DFT results

compound; space group; theory; result
monoclinic Ag4P2S7; C2/c, No. 15; r2SCAN; "percent change in lattice parameter a per 1% change in volume 0.23; per cent change in b-axis length for a unit-cell volume change of 1 per cent 0.35; per cent change in c-axis length for a unit-cell volume change of 1 per cent 0.29"
BiMn2O2(PO4); Pnma; r2SCAN+U; "percent change in lattice parameter a per 1% change in volume 0.63; per cent change in b-axis length for a unit-cell volume change of 1 per cent 0.19; per cent change in c-axis length for a unit-cell volume change of 1 per cent 0.19"
tetragonal Ti6CN2; P4_2/mnm, No. 136; r2SCAN; "percent change in lattice parameter a per 1% change in volume 0.35; per cent change in c-axis length for a unit-cell volume change of 1 per cent 0.31"
La2GeO4(CO3); P-1; r2SCAN; "percent change in lattice parameter a per 1% change in volume 0.35; per cent change in b-axis length for a unit-cell volume change of 1 per cent 0.32; per cent change in c-axis length for a unit-cell volume change of 1 per cent 0.28"
LuCu2Si2; I4/mmm; r2SCAN; "percent change in lattice parameter a per 1% change in volume 0.37; per cent change in c-axis length for a unit-cell volume change of 1 per cent 0.26"
hexagonal W2MoSe2S4; P-6m2, No. 187; r2SCAN+rVV10; "percent change in lattice parameter a per 1% change in volume 0.11; per cent change in c-axis length for a unit-cell volume change of 1 per cent 0.79"
T′-La2PdO4; I4/mmm, No. 139; r2SCAN; "percent change in lattice parameter a per 1% change in volume 0.24; per cent change in c-axis length for a unit-cell volume change of 1 per cent 0.51"
tetragonal Mg2MoO4; P4_122, No. 91; r2SCAN+U; "percent change in lattice parameter a per 1% change in volume 0.32; per cent change in c-axis length for a unit-cell volume change of 1 per cent 0.37"
rhombohedral barium manganate(V); R-3m, No. 166; r2SCAN+U; "percent change in lattice parameter a per 1% change in volume 0.38; per cent change in c-axis length for a unit-cell volume change of 1 per cent 0.25"
monoclinic Zn3TeS2; Cc, No. 9; r2SCAN; "percent change in lattice parameter a per 1% change in volume 0.33; per cent change in b-axis length for a unit-cell volume change of 1 per cent 0.33; per cent change in c-axis length for a unit-cell volume change of 1 per cent 0.33"
trigonal CaMg2Bi2; P-3m1, No. 164; r2SCAN+rVV10; "percent change in lattice parameter a per 1% change in volume 0.31; per cent change in c-axis length for a unit-cell volume change of 1 per cent 0.39"
triclinic AgFeV2O7; P-1, No. 2; r2SCAN+U; "percent change in lattice parameter a per 1% change in volume 0.24; per cent change in b-axis length for a unit-cell volume change of 1 per cent 0.52; per cent change in c-axis length for a unit-cell volume change of 1 per cent 0.34"
1T-hafnium disulfide; P-3m1, No. 164; r2SCAN+rVV10; "percent change in lattice parameter a per 1% change in volume 0.12; per cent change in c-axis length for a unit-cell volume change of 1 per cent 0.75"
rhombohedral Ba3Sc4O9; R-3m, No. 166; r2SCAN; "percent change in lattice parameter a per 1% change in volume 0.34; per cent change in c-axis length for a unit-cell volume change of 1 per cent 0.32"
rhombohedral NaLaSe2; R-3m, No. 166; r2SCAN+rVV10; "percent change in lattice parameter a per 1% change in volume 0.23; per cent change in c-axis length for a unit-cell volume change of 1 per cent 0.55"
Ga4SnSb2Te; I-42m; r2SCAN+rVV10; "percent change in lattice parameter a per 1% change in volume 0.33; per cent change in c-axis length for a unit-cell volume change of 1 per cent 0.33"
rhombohedral strontium cobaltite; R-3m, No. 166; r2SCAN+U; "percent change in lattice parameter a per 1% change in volume 0.34; per cent change in c-axis length for a unit-cell volume change of 1 per cent 0.31"
CoPdP; P4/nmm; r2SCAN; "percent change in lattice parameter a per 1% change in volume 0.39; per cent change in c-axis length for a unit-cell volume change of 1 per cent 0.23"
hexagonal Cu3Sn; P6_3/mmc, No. 194; r2SCAN; "percent change in lattice parameter a per 1% change in volume 0.40; per cent change in c-axis length for a unit-cell volume change of 1 per cent 0.21"
trigonal barium zincate; P3_121, No. 152; r2SCAN; "percent change in lattice parameter a per 1% change in volume 0.32; per cent change in c-axis length for a unit-cell volume change of 1 per cent 0.37"
BaCaSn; Pnma; r2SCAN; "percent change in lattice parameter a per 1% change in volume 0.34; per cent change in b-axis length for a unit-cell volume change of 1 per cent 0.27; per cent change in c-axis length for a unit-cell volume change of 1 per cent 0.38"
orthorhombic MoPt2; Immm, No. 71; r2SCAN; "percent change in lattice parameter a per 1% change in volume 0.35; per cent change in b-axis length for a unit-cell volume change of 1 per cent 0.31; per cent change in c-axis length for a unit-cell volume change of 1 per cent 0.34"
monoclinic LuBiO4; C2/c, No. 15; r2SCAN; "percent change in lattice parameter a per 1% change in volume 0.19; per cent change in b-axis length for a unit-cell volume change of 1 per cent 0.43; per cent change in c-axis length for a unit-cell volume change of 1 per cent 0.23"
stillwellite-type BaBAsO5; -; r2SCAN; "percent change in lattice parameter a per 1% change in volume 0.39; per cent change in c-axis length for a unit-cell volume change of 1 per cent 0.23"